Computed values

compound	space group	method	remark	result
NaInS2	I-42d	PBEsol	-	calculated smallest direct gap 1.955 eV
BGa3P3Sb	P3m1	LDA	-	density of states within about 0.2 eV of the Fermi level 0.150 states/eV per atom
Mg3Y	Pm-3m	HSE06	-	density of states within about 0.2 eV of the Fermi level 0.579 states/eV per atom; mean Fermi velocity 7.013 10⁵ m/s
In5N2PSbAs	Cm	r2SCAN+SOC	doubtful: it includes the strain energy of another functional's geometry	energy of mixing from In5N2PAs2 and In5N2PSb2 in the Imm2 structure 1.622 meV/atom